When a kink in the step along [001] on the (110) surface of Ta (Im-3m) (unreconstructed, from the vicinal (14 7 -1) surface with kinks 11.5 Å apart and terraces 7.0 Å wide) is calculated with PBEsol (remark: the same calculation in r2SCAN+rVV10 missed its lab check), the kink formation energy E_k is 279 meV, the average thermal kink spacing estimated at 25 °C for non-interacting kinks is 8400 nm, the average thermal kink spacing estimated at 200 °C for non-interacting kinks is 150 nm and the average thermal kink spacing estimated at 400 °C for non-interacting kinks is 20 nm.